Compound & Space group & Case & Method & Remark & Result \\
\hline
Sr$_{2}$Ba$_{3}$CaN$_{2}$Sb$_{2}$ & #69 & - & GGA-PBEsol & - & formation energy -0.9 eV per atom \\
magnesium metasilicate perovskite & - & Pt replacing Mg (Pt$_{Mg}$), 1/8 substitution & WC & - & calculated gap between filled and empty levels 0.660 eV \\
Al3Cu3NbTa & No. 99 & Co replacing Cu (next to 2 Al, 6 Cu, 2 Nb and 2 Ta), 1 in 12 & GGA-PBEsol & - & density of states within about 0.4 eV of the Fermi level 0.586 states/eV per atom \\
YbPdZn & Pnma & (001) surface, 15.6 Å film & r²SCAN & doubtful: the average over energy may be far from the value at the Fermi level itself, and can even change the other way & density of states within about 0.2 eV of the Fermi level 2.359 states/eV per atom \\